DFT results

We ran r²SCAN on rhombohedral BaSr5As3 (space group R-3, No. 148) and found that its E_f is -1.11 eV atom⁻¹.
When monoclinic Bi5Fe7O18 (space group C2, No. 5) is calculated with r²SCAN, the E_f is -1.47 eV atom⁻¹.
We ran r²SCAN on tetragonal CaCuSF (space group P4/nmm, No. 129) and found that its E_f is -2.29 eV atom⁻¹.
When Ni9Ge (space group P4/mmm) is calculated with r²SCAN, the E_f is -0.09 eV atom⁻¹.
When rhombohedral VMoC2 (space group R-3m, No. 166) is calculated with r²SCAN, the E_f is -0.28 eV atom⁻¹.
We ran r²SCAN+rVV10 on InCr2BS6 (space group P21/m) and found that its E_f is -0.73 eV atom⁻¹.
When orthorhombic Ta13Ge2 (space group Pnnm, No. 58) (NM calculation) is calculated with r²SCAN, the E_f is -0.14 eV atom⁻¹.
We ran r²SCAN+U on triclinic CrBF6 (space group P-1, No. 2) and found that its E_f is -3.02 eV atom⁻¹.
When CaSiAs2S6 (space group C2) is calculated with r²SCAN+rVV10, the E_f is -0.80 eV atom⁻¹.
When triclinic CuHgF8 (space group P-1, No. 2) is calculated with r²SCAN, the E_f is -1.08 eV atom⁻¹.
When Cu2NiWS5 (space group Ibam) is calculated with HSE06+D3, the E_f is -0.38 eV atom⁻¹.
When monoclinic Ag2CuSbO4 (space group C2/m, No. 12) is calculated with r²SCAN+rVV10, the E_f is -0.92 eV atom⁻¹.
When monoclinic Ni2Al5 (space group C2/c, No. 15) is calculated with r²SCAN, the E_f is -0.42 eV atom⁻¹.
We ran r²SCAN+U on tetragonal copper(II) chloride (space group I-42d, No. 122) and found that its E_f is -0.65 eV atom⁻¹. When CuCl2 (C2/m) is measured, the formation enthalpy is -217.6 kJ/mol (298 K).
When orthorhombic ordered In0.5Al0.5As (space group Pna21, No. 33) is calculated with r²SCAN, the E_f is -0.50 eV atom⁻¹.
We ran r²SCAN+rVV10 on hexagonal Sc2SnO5 (space group P63/mmc, No. 194) and found that its E_f is -2.90 eV atom⁻¹.